optB88-vdW run on Mo2 Re2 S7 Se1 (space group P3m1) finished: density of states within about 0.4 eV of the Fermi level = 0.517 states/eV per atom
r2SCAN run on Co1 S5 U2 (space group C2/c), under biaxial strain of +3% in the (001) plane finished: density of states within about 0.4 eV of the Fermi level = 0.543 states/eV per atom, spin polarisation near the Fermi level = 92.50 %, largest spin moment on one atom = 1.931 μB
PBEsol run on MnCo2Sn (space group I4/mmm) (remark: not the ground state) finished: density of states within about 0.4 eV of the Fermi level = 0.792 states/eV per atom, largest spin moment on one atom = 3.225 μB, magnetocrystalline anisotropy (positive for an easy axis) = 0.102 meV/atom, magnetocrystalline anisotropy per volume (positive for an easy axis) = 1.276 MJ/m³, orbital moment of the most magnetic element = 0.028 μB [measured: MnCo2Sn (L2_1, Fm-3m): ordered moment 4 μB (for Mn)]
r2SCAN run on MoAs (space group Cmcm) finished: density of states within about 0.4 eV of the Fermi level = 0.640 states/eV per atom, shear modulus (Hill average) = 93.36 GPa, Young's modulus (Hill average) = 240.8 GPa, Poisson's ratio (Hill average) = 0.290, longitudinal speed of sound in a polycrystal = 5.935 km/s, transverse speed of sound in a polycrystal = 3.228 km/s
r2SCAN-L run on Co1 Ni2 Pt1 Si8 (space group R3̄m), under 6 GPa finished: density of states within about 0.4 eV of the Fermi level = 0.203 states/eV per atom
r2SCAN run on Ag3 Ba1 O6 Sr2 (space group C2/m) finished: density of states within about 0.4 eV of the Fermi level = 0.153 states/eV per atom
BLYP run on C1 S2 Sc4 Se1 (space group Cmmm) finished: density of states within about 0.4 eV of the Fermi level = 0.348 states/eV per atom
PBEsol+SOC run on Pu (space group P21/m) (remark: doubtful) finished: density of states within about 0.4 eV of the Fermi level = 2.214 states/eV per atom, largest spin moment on one atom = 0.819 μB, largest orbital moment on one atom, in size = 0.395 μB
optB88-vdW run on Cd4Sn2STe5 (space group P3m1) finished: density of states within about 0.4 eV of the Fermi level = 0.192 states/eV per atom
r2SCAN run on Cu4Ag3In3Sn2 (space group R3m) finished: density of states within about 0.4 eV of the Fermi level = 0.329 states/eV per atom
mBEEF run on Zr5Ge3 (space group P63/mcm), at 12 GPa finished: density of states within about 0.4 eV of the Fermi level = 0.448 states/eV per atom
MS-PBEl run on Co1 Pd7 Pt1 (space group Imm2), spin-polarized, FM finished: density of states within about 0.4 eV of the Fermi level = 1.263 states/eV per atom, spin polarisation near the Fermi level = -44.45 %, largest spin moment on one atom = 2.355 μB
rSCAN run on C3 Ge7 Si6 (space group R3m), under 12 GPa finished: density of states within about 0.4 eV of the Fermi level = 0.118 states/eV per atom
r2SCAN run on Cd5 S2 Se3 Sn1 Te1 (space group Cm), [010]–[100] shear strain: +1.5% finished: density of states within about 0.4 eV of the Fermi level = 0.062 states/eV per atom, energy relative to the unstrained cell = 0.531 meV/atom, shear stress = 0.468 GPa
PBEsol run on Co1 Ni9 Pt2 (space group P4/mmm), uniaxially strained by +1.6% along [100] finished: density of states within about 0.4 eV of the Fermi level = 1.453 states/eV per atom, spin polarisation near the Fermi level = -56.94 %, largest spin moment on one atom = 1.796 μB, energy relative to the unstrained cell = 1.513 meV/atom, uniaxial stress, positive in tension = 2.852 GPa
PBEsol run on Ag3 Au1 Ti4 Zn8 (space group I4/mmm) finished: density of states within about 0.4 eV of the Fermi level = 0.922 states/eV per atom